Calculated properties

* F-decorated O vacancy near the interface of amorphous HfO2 on amorphous Al2O3, 0.9 Å into the amorphous Al2O3 from interface 1: HSE06 hybrid DFT (remark: one site in one model; a lower structure may be missing; not checked against measurements) binding energy Eb referenced to an isolated F atom, positive for a bound state, for the Fermi level at the valence band maximum of amorphous HfO2 3.41 eV, E_bind of F (isolated-atom reference, positive = stable against loss of the atom), EF at mid-gap of amorphous HfO2 6.19 eV
* an O vacancy with added F near the interface of amorphous Al2O3 on β-Ga2O3(-201), 3.1 Å into the amorphous Al2O3 from interface 1: HSE06 hybrid DFT (remark: one site in one model; a lower structure may be missing; not checked against measurements) binding energy (positive if bound) relative to a free F atom (Fermi level at the VBM of β-Ga2O3) 2.13 eV, binding energy (positive if bound) relative to a free F atom (Fermi level at mid-gap of β-Ga2O3) 4.22 eV, binding energy (positive if bound) relative to a free F atom (Fermi level at the CBM of β-Ga2O3) 6.32 eV
* O vacancy with added F near the interface of SiO2 on the polar faces of 4H-SiC (model 3), 0.8 Å into the amorphous SiO2 from interface 1, the Si face, (0001), of 4H-SiC against SiO2: r2SCAN meta-GGA (remark: one site in one model; its depth differs with its charge; not checked against measurements) F binding energy at fixed charge state q = +1 (free-atom reference, positive = bound) 6.97 eV, binding energy of F relative to the gas-phase atom (Fermi energy at the valence-band maximum of 4H-SiC, positive if favourable) 5.58 eV
* an N dangling bond (backed by two Si) with added F near the interface of Si3N4 on the polar faces of GaN, 5.4 Å into the amorphous Si3N4 from interface 1, the Ga face, (0001), of GaN against Si3N4: r2SCAN meta-GGA (remark: one site in one model; the site was built around H, so may be tight; a lower structure may be missing; a nearby site is lower; a lower state of another sort isn't counted; not checked against measurements) F binding energy at fixed charge state q = 0 (free-atom reference, positive = bound) 1.87 eV